- the reaction Ru(acac)3* → Ru(CH3C(O)CHC(CH2)O)(acac)2* + H* on Ru(0001), acac: acetylacetonate: RPBE//rev-vdW-DF2 Ea,app (from the gas-phase reactant) 1.29 eV
- the reaction Mo(C6H6)2* → Mo(C6H6)* + C6H6* on Mo(110) precovered with 1.7 C6H6 per nm², 1.75 nm² cell: r2SCAN+rVV10//rev-vdW-DF2 (remark: the same calculation in rev-vdW-DF2 missed its lab check on clean surfaces' barriers; DFT didn't follow the whole path) Ea,app (from the gas-phase reactant) -2.42 eV
- reaction Ir(MeCp)(cod)* → Ir(cod)* + (MeCp)* on Ir(111) precovered with 0.6 (MeCp) per nm², 1.61 nm² cell, cod: 1,5-cyclooctadiene: optB88-vdW//rev-vdW-DF2 (remark: the same calculation in rev-vdW-DF2 missed its lab check on clean surfaces' barriers; any barrier to entering the layer is left out; the saddle is mainly another motion than the bond's breaking) Ea,app (from the gas-phase reactant) -0.21 eV
- elementary step O₂* → 2O* on Rh(111) with a Cl precoverage of 4.0 × 10¹⁴ atoms/cm², 1.01 nm² cell: r2SCAN+rVV10//rev-vdW-DF2 (remark: the same calculation in rev-vdW-DF2 missed its lab check on clean surfaces' barriers; any barrier to entering the layer is left out; the slab's lower magnetic state isn't used) Ea,app (from the gas-phase reactant) -1.24 eV